Crystal	Symmetry	System	Functional	Remark	Result
CH3CH2I* dissociation to CH2CH2I* + H* on C2H5/Ru(0001) with 4.9 C2H5 species/nm²	-	surface cell area 1.02 nm²	rev-vdW-DF2	not checked against measurements; an adsorbed state may be short-lived; the layer has a lower arrangement that the search missed; the search may have missed a lower arrangement of the layer	reaction energy (each species adsorbed separately) 0.48 eV
a single Al adatom on Cu(111) under 3% of biaxial compression	-	-	GGA-PBEsol	not checked against measurements	hopping diffusion barrier in the easiest direction 0.041 eV
tetragonal GeO2	-	interstitial ruthenium atom	DD-RSH-CAM	a lower state may be missing; this method missed its lab check on levels	emission width at 300 K (hole capture at charge +2) 0.74 eV
bare AlN(10-10)	-	ordered monolayer of the carboxylic acid C12H22O2 (R-COOH → RCOO* + H*, R = undec-10-enyl, H* on a surface anion), 4.32 molecules per nm², 2 per cell	rev-vdW-DF2	-	number of gauche bonds in the tails 0 per cell; mean number of bonds to the surface 1.5 per molecule; mean bond length from the molecule's O to the surface's Al 1.84 Å
(101) surface of α-cristobalite SiO2 with 4.9 Q³ silanols/nm²	-	band of the Si-O stretch of OH bonded to Si (mixed with the motion of the slab's own bonds; bend of OH bonded to Hf and Si; 5 modes per cell) at the reacting site after the step O-H* + Hf(OMe)4 → O-Hf(OMe)3* + MeOH, cell area 1.6 nm²	r²SCAN+rVV10	not checked against measurements; the product may have lower forms	infrared intensity (per cell, field normal to the surface) 180 km/mol
HfAl2O5 glass	-	one Kr atom, energetically preferred site in one glass model, centered 0.84 Å from the nearest atom of the unperturbed network, closest approach Kr–O at 2.70 Å	r²SCAN+rVV10	not checked against measurements; a learned potential made the glass; bonds of the glass change	solution energy (from the free gas, negative if bound) 1.42 eV; zero-point correction to the solution energy 0.03 eV
amorphous In-Ga-Zn-O (In:Ga:Zn = 2:3:1)	-	Ga atom (bonded to 4 O at 1.80 to 1.91 Å) (the lower in coupling of 2 such), no defects, quench #4	LAK on r²SCAN geometries	such values missed their lab check; a learned potential made the glass	quadrupole coupling C_Q of ⁷¹Ga -16.6 MHz
the aqueous cleavage of the Si-Si bond of SiH(SiH3)2-SiH3 (a cluster model of silicon) by HF2⁻	-	2 further explicit waters, etchant at 1 mol/L, associative path	r²SCAN-D4/SMD//B3LYP-D4	this method missed its lab check	Gibbs energy of the product complex relative to the separated reactants (25 °C) -38.1 kJ/mol
gaseous Hf(NEtMe)3	-	name: tris(ethylmethylamido)hafnium	G0W0@ωB97X-D3(BJ)//ωB97X-D3(BJ)	not checked against measurements	binding energy of occupied level 7 (counted from the highest, with levels of like energy grouped) 12.5 eV; binding energy of occupied level 8 (counted from the highest, with levels of like energy grouped) 13.3 eV; binding energy of occupied level 9 (counted from the highest, with levels of like energy grouped) 14.3 eV; binding energy of occupied level 10 (counted from the highest, with levels of like energy grouped) 14.9 eV; binding energy of occupied level 11 (counted from the highest, with levels of like energy grouped) 15.3 eV; binding energy of occupied level 12 (counted from the highest, with levels of like energy grouped) 15.8 eV
amorphous indium zinc oxide with an atomic In:Zn ratio of 5:1	-	Zn atom (neighbours O at 1.93, 1.99, 2.01 and 2.05 Å; nearest metal In at 3.07 Å), no defects, quench #7	HSE06 ΔSCF on r²SCAN geometries	not checked against measurements; a learned potential made the glass	core-level Zn 2p binding-energy shift (relative to its element's mean in the defect-free film) 0.22 eV
an α-In2Se3-type monolayer of Al2S2Se (S-Al-Se-Al-S from the bottom)	-	in a form with sixfold metals and the middle anion off-centre, on its own relaxed lattice	GGA-PBEsol	not checked against measurements	energy relative to the polar form -110.72 meV per 5-atom cell
the gas-phase oxidative addition RhCl(CO)2 + HF → RhHClF(CO)2	-	-	transition-state theory with Eckart tunneling on PBE0-D3(BJ)//ωB97X-D3(BJ)	the same calculation in ωB97M-V missed its lab check on rates; may be far slower at low pressure	log10 of the rate constant in cm³ molecule⁻¹ s⁻¹ (100 °C, high-pressure limit) -21.6; log10 of the rate constant in cm³ molecule⁻¹ s⁻¹ (200 °C, high-pressure limit) -19.8; log10 of the rate constant in cm³ molecule⁻¹ s⁻¹ (300 °C, high-pressure limit) -18.6; log10 of the rate constant in cm³ molecule⁻¹ s⁻¹ (400 °C, high-pressure limit) -17.7
4H-SiC(000-1), with one H on each top C atom, after replacing 9.2 H per nm² by Cl	-	removal of one surface atom as SiCl(g), 0.98 nm² cell	r²SCAN+rVV10	not checked against measurements; a rebuilt layer, which a real surface needn't reach; an upper bound; on the hexagonally stacked one of this polytype's two terraces	removal energy (at the easiest site found, with any ligands taken from the surface) 6.51 eV
rs-AlN with 25 cation% Ca and 25 cation% Sn	-	zero pressure, one Al24Ca12Sn12N48 SQS	r²SCAN+rVV10	-	volume per cation site 21.91 Å³
amorphous In-Ga-Zn-O (In:Ga:Zn = 2:1:1)	-	Zn atom (bonded to 6 O; 2.72 Å from the defect) at interstitial H (charge +1; as a hydroxyl; nearest metals Zn at 2.5 Å, In at 2.6 Å, Zn at 2.7 Å, Ga at 2.9 Å and Zn at 2.9 Å)	r²SCAN	such values missed their lab check; a learned potential made the glass; includes a lasting rearrangement of the glass	quadrupole coupling C_Q of ⁶⁷Zn -10.1 MHz; field-gradient asymmetry η 0.63
amorphous gallium zinc oxide with an atomic Ga:Zn ratio of 5:1	-	Ga atom (bonded to 4 O; 2.73 Å from the defect) at an O vacancy (charge +2; the missing O was bonded to 3 Ga; nearest metals Ga at 2.6 Å, Ga at 2.7 Å, Ga at 2.8 Å, Ga at 3.0 Å and Ga at 3.4 Å)	LAK on r²SCAN geometries	such values missed their lab check; a learned potential made the glass	quadrupole coupling C_Q of ⁷¹Ga -19.4 MHz
amorphous gallium zinc oxide with an atomic Ga:Zn ratio of 2:1	-	Zn atom (bonded to 4 O at 1.94 to 2.27 Å), no defects, quench #5	r²SCAN with semicore states	such values missed their lab check; a learned potential made the glass; the sign means little, as η is near 1	quadrupole coupling C_Q of ⁶⁷Zn -23.5 MHz
an O vacancy near the interface of Hf0.5Zr0.5O2/SiO2 on Si(001)	-	2.1 Å into the amorphous SiO2 from interface 2, the first interface of SiO2 with Hf0.5Zr0.5O2, at a site bonded to 2 Si	HSE	one site in one model; this method missed its lab check	isotropic Si-29 hyperfine coupling of the atom with the most spin (charge state +1) -1049.3 MHz
ZrSiO4	I41/amd	P on Si's site next to Y on Zr's site, charge +1, spin 1/2, about Cs symmetry, nucleus: O with 1 Si at 1.69 Å, 1 Zr at 2.28 Å and 1 Y at 2.50 Å, with the most spin	DD-PBE0 on HSE06 geometries	-	isotropic ¹⁷O hyperfine coupling a -46.2 MHz; axial ¹⁷O hyperfine coupling b (A∥ = a + 2b) -115 MHz; quadrupole coupling eQVzz/h of ¹⁷O -12.8 MHz; net spin on the atom (in its Voronoi cell) 0.756 electrons
hydroxylated (-111) surface of monoclinic HfO2 with 2.3 terminal OH/nm² and 2.3 bridging OH/nm²	-	band of the bend of OH bonded to two Hf (mixed with the bend of CH bonded to two C and Ru; the 2nd highest in wavenumber of 4 such; one mode per cell) at the reacting site after the step O-H* + RuCp2 → O-Ru(C5H5)* + CpH, cell area 1.3 nm²	rev-vdW-DF2	such values missed their lab check in r2SCAN+rVV10; the product may have lower forms	harmonic wavenumber 923 cm-1
Si46N32C26H28 model of a-SiCN:H at 21 at% H	-	reaction Si-H + H2 → Si-H + H2 of one molecule with one Si-H bond, at one 1.49 Å bond picked for a low transition state, with the attacked Si bonded to 1 H, 1 N and 2 C, and the leaving H to 1 Si, in the product	r²SCAN+rVV10	the glass is a bond-switching model	Bader charge of the attacked Si 2.63 e; Bader charge of the molecule's attacking H -0.67 e
In in place of one Ti atom 1.0 Å below the Si-terminated C49-TiSi2(021) surface	-	axes a < c < b, In relaxes off the site	rev-vdW-DF2	the real surface would probably be partly covered by its own adatoms	height of In above the clean surface's top atoms 0.63 Å; displacement of In from the lattice site 1.70 Å; distance from In to the nearest Si 2.65 Å; Bader charge of In 0.42 e; largest displacement of a host atom 0.23 Å
amorphous Ga-Zn oxide (Ga:Zn = 1:5)	-	Zn atom (bonded to 4 O; 3.92 Å from the defect) at interstitial H (charge -1; as a hydroxyl; nearest metals Ga at 2.2 Å, Ga at 2.5 Å, Zn at 2.6 Å, Zn at 2.6 Å and Zn at 2.9 Å)	LAK on r²SCAN geometries	such values missed their lab check; a learned potential made the glass; it may ionize in a larger cell; metals trap two of the electrons, and in HSE06 such forms are almost never as stable as charge +1	quadrupole coupling C_Q of ⁶⁷Zn 23.1 MHz
amorphous Al2O3/amorphous InGaZn4O7 heterostructure	-	O atom (bonded to 1 W at 1.81 Å and 1 Zn at 1.98 Å with an angle of 145°; bonded to the added W; 1.4 Å into the amorphous InGaZn4O7 from the interface) at W on Zn's site with added H (charge +5; 1.9 Å into the amorphous InGaZn4O7 from the interface) in a stack	HSE06 ΔSCF	atoms' shifts narrowly missed their lab check; one small model of the interface; includes a wider rearrangement of the stack; an unsure alignment	core-level O 1s binding-energy shift (relative to the mean line inside the amorphous InGaZn4O7 without the defect) 1.24 eV